Computed values

crystal & space group & system & theory & result \\
\hline
trigonal ordered Sc$_{0.5}$In$_{0.5}$N & P3m1, #156 & Pb substitutional on In (site 1 of 3), 1 in 9 & PBEsol & a-axis length 3.255 Å; lattice constant c 15.77 Å; mean dopant-site bond length (CN = 6) 2.414 Å; change in average atomic volume 1.490 % \\
orthorhombic In$_{3}$AlSb$_{3}$As & Pmmm, #47 & Cd substitutional on In (site 2 of 2), 5.56% Cd & PBE & a-axis length 4.037 Å; b 5.885 Å; lattice constant c 8.919 Å; mean dopant-site bond length (CN = 6) 3.083 Å; change in average atomic volume -0.122 % \\
K2Hg2BiSb & P-6m2 & In substituting for Hg (next to 3 Sb), 1 in 8 & PBEsol & a-axis length 4.915 Å; mean dopant-site bond length (CN = 3) 2.839 Å; change in average atomic volume 0.433 % \\
monoclinic ordered PtGe$_{0.25}$Si$_{0.75}$ & Pm, #6 & As substitutional on Si (site 1 of 3), 16.7% As & PBE & a-axis length 5.738 Å; b 3.687 Å; lattice constant c 6.095 Å; mean dopant-site bond length (CN = 8) 2.749 Å; change in average atomic volume 2.314 % \\